Computed values

Compound	Case	Method	Interatomic distance R(Ni-C) for the bond cleaved during the reaction [Å]	Bond order (Mayer) of the Ni–C bond broken on going from reactants to products	Interatomic distance R(Al-Cl) for the bond cleaved during the reaction [Å]	Bond order (Mayer) of the Al–Cl bond broken on going from reactants to products	r(Ni–Cl) for the bond made in the reaction [Å]	Mayer bond order of the new Ni–Cl bond made by the reaction
an intermediate of the gas-phase ligand exchange NiCp2 + AlCl3 → NiCpCl + AlCpCl2	triplet, with both the old and the new bonds	ωB97X-D3(BJ)	2.34	0.69	2.20	0.78	2.34	0.52